Computed values

Formula	Space group	Case	Method	Remark	Result
PtCuSn2	#58	(010) surface plane, 3.5 Å film	DFT-LDA	-	density of states within about 0.2 eV of the Fermi level 0.404 states/eV per atom
CoNiSi2	P21	(001) surface, 4.4 Å film	vdW-DF2	-	density of states within about 0.2 eV of the Fermi level 0.520 states/eV per atom
CrB-type ZrNi	-	-	revPBE	-	density of states within about 0.2 eV of the Fermi level 0.700 states/eV per atom; mean Fermi velocity 3.039 10⁵ m/s
B1 cadmium telluride	-	(110) surface plane, 8.6 Å film	DFT (PBE)	-	density of states within about 0.2 eV of the Fermi level 0.190 states/eV per atom
PtPdNi2Si2	#156	(11-20) surface plane, 7.7 Å film	DFT (PBEsol)	-	density of states within about 0.2 eV of the Fermi level 0.511 states/eV per atom
RuPt4	-	(001) film, about 14 Å thick ({110} on the underlying cubic axes)	DFT (PBEsol)	-	density of states within about 0.2 eV of the Fermi level 1.126 states/eV per atom
Ni2CuZn	#225	-	DFT (PBEsol)	doubtful	density of states within about 0.2 eV of the Fermi level 0.320 states/eV per atom
HfRuTiN3	#44	(010) surface plane, 4.1 Å film	rev-vdW-DF2	-	density of states within about 0.2 eV of the Fermi level 0.721 states/eV per atom
NaBi	-	(110) slab, about 12 Å thick ({100} on the underlying cubic axes)	PBE+rVV10L	doubtful	density of states within about 0.2 eV of the Fermi level 0.646 states/eV per atom
vanadium dioxide(R)	-	-	PBE+U	-	density of states within about 0.2 eV of the Fermi level 0.588 states/eV per atom; spin polarisation near the Fermi level 100 %; largest spin moment on one atom 1.176 μB
Ga2NAs	#12	(110) surface plane, 6.8 Å film	DFT (PBEsol)	-	density of states within about 0.2 eV of the Fermi level 0.464 states/eV per atom
anti-CdI2-type disilver fluoride	-	-	DFT (PBEsol)	-	density of states within about 0.2 eV of the Fermi level 0.124 states/eV per atom
molybdenum (Mo)	-	(111) slab, about 13 Å thick, with Au for the outermost Mo	DFT (PBE)	-	density of states within about 0.2 eV of the Fermi level 0.712 states/eV per atom
TaC	-	(001) film, about 13 Å thick	DFT (PBEsol)	-	density of states within about 0.2 eV of the Fermi level 0.279 states/eV per atom
ScSbSeTe2	#160	-	PBE+D3(BJ)	doubtful	density of states within about 0.2 eV of the Fermi level 0.022 states/eV per atom
TiFe	-	(110) slab, about 8 Å thick, with Co for the outermost Fe	r2SCAN meta-GGA	-	density of states within about 0.2 eV of the Fermi level 0.500 states/eV per atom